Computed values

Ge$_{2}$Bi$_{2}$Te$_{5}$ [Cm, #8], +2% biaxial strain in the (100) plane / PBEsol (remark: doubtful: the gap is so narrow that the bands may be crossed or inverted) / computed band gap E$_{g}$: 0.1 eV
rocksalt AlN / PBE / computed band gap E$_{g}$: 4.7 eV; vs observed: AlN (hexagonal, P63mc): band gap = 6.0 eV
Ni8GeSi7 [Pm] / r²SCAN / computed band gap E$_{g}$: 0.0 eV
TiHf$_{2}$GeO$_{8}$ [Cm, #8] / HSEsol / computed band gap E$_{g}$: 4.7 eV
CO$_{2}$ [Fd$\bar{3}$m, #227] / GW (G0W0@PBE) / computed band gap E$_{g}$: 6.5 eV
Hf2Si2PCl [P4mm] / revPBE / computed band gap E$_{g}$: 0.0 eV
ordered Mg$_{0.75}$Zn$_{0.25}$O [Cmmm, #65] / HSEsol / computed band gap E$_{g}$: 5.2 eV
TiSiO4 [P2], +3% uniaxial strain along [001], other dimensions held / PBE / computed band gap E$_{g}$: 4.0 eV